Computed values

[PBE0-D3(BJ)//ωB97X-D3(BJ)] exchange reaction NiCl₂(g) + Ga(CH₃)₃(g) → Ni(CH₃)Cl(g) + Ga(CH₃)₂Cl(g) (remark: not checked against measurements): ΔH_rxn at 298 K = 5.9 kJ mol⁻¹
[GGA-PBEsol] α-cristobalite SiO₂(101) with a single-silanol density of 4.9 nm⁻², band of the O-H stretch of OH bonded to Si and Y (one mode per cell) at the reacting site before the step Y-O-H* + HfCl4 → Y-O-HfCl3* + HCl (earlier: YCp3 binds at O-H and loses Cp as CpH, then H2O replaces the grafted group's Cp with OH, releasing CpH (twice)), 1.6 nm² cell (remark: not checked against measurements; one OH had gained or lost an atom beforehand, which the equation doesn't show; rough, from few k-points): per-cell infrared absorption intensity summed over x and y in the surface plane = 100 km/mol
[r2SCAN-D4/SMD//B3LYP-D4] aqueous Si-O scission with F⁻ as the etching species (Si(OSiH₃)F₂-OSiH₃ cluster for SiO₂), 6 further explicit waters, etchant at 1 mol/L, associative path (remark: this method missed its lab check; in ωB97M-V/SMD it lies below a neighboring minimum, so is no barrier from that side): activation free energy from the separated reactants to the first transition state (Si–F bond formation) at 25 °C = 10.4 kJ mol⁻¹
[rev-vdW-DF2//r2SCAN+rVV10] hydroxylated bixbyite Y₂O₃(111) with a bridging OH coverage of 3.1 per nm², in which 1.0 OH per nm² have been replaced by Br, 1.94 nm² cell: change in the vacuum level from the unmodified surface, with potentials aligned deep in the slab = 0.75 eV